Calculated properties

Within r2SCAN+SOC, tetragonal LaPd2Ga2 (I4/mmm) is found to have a DOS within ~0.2 eV of EF of 0.750 states/eV per atom.
Within PW91, D022 TiAl3 (I4/mmm) is found to have a DOS within ~0.2 eV of EF of 0.435 states/eV per atom and a Fermi velocity averaged over the Fermi surface of 4.606 10⁵ m/s.
Within WC, rhombohedral ordered GaP0.5As0.5 (R-3m) is found to have a DOS within ~0.2 eV of EF of 0.464 states/eV per atom and a Fermi velocity averaged over the Fermi surface of 8.372 10⁵ m/s.
hexagonal CoTe (P63/mmc) was studied in DFT (PBEsol), where its DOS within ~0.2 eV of EF equals 0.790 states/eV per atom, its Fermi velocity averaged over the Fermi surface equals 3.733 10⁵ m/s, its direction-averaged Drude plasma frequency equals 4.873 eV, its free-carrier plasma energy in the c direction equals 5.075 eV, its direction-averaged ρλ equals 9.839 10⁻¹⁶ Ω m² and its resistivity–mean free path product in the basal plane equals 10.20 10⁻¹⁶ Ω m².
A15 Mo3Ge (Pm-3n) was studied in DFT (PBE) (remark: doubtful), where its DOS within ~0.2 eV of EF equals 0.468 states/eV per atom.
Within r2SCAN+SOC, WMoNSi (Pmm2) (on the lattice of WMoCSi) is found to have a DOS within ~0.2 eV of EF of 0.413 states/eV per atom and a Fermi velocity averaged over the Fermi surface of 4.050 10⁵ m/s.
TaGeSi (P4/nmm) was studied in DFT (PBEsol), where its DOS within ~0.2 eV of EF equals 0.272 states/eV per atom, its direction-averaged Drude plasma frequency equals 5.523 eV, its ħω_p,ab equals 5.907 eV, its free-carrier plasma energy in the c direction equals 4.664 eV, its direction-averaged ρλ equals 13.56 10⁻¹⁶ Ω m² and its resistivity–mean free path product in the basal plane equals 12.31 10⁻¹⁶ Ω m².
cubic ordered Zr0.75Ti0.25N (Pm-3m) was studied in DFT (PBE), where its DOS within ~0.2 eV of EF equals 0.400 states/eV per atom.